We ran SevenNet-0 (machine-learned potential) on PdCu4In (F-43m) (remark: without LO-TO splitting) and found that its ω_max(Γ) is 310 1/cm.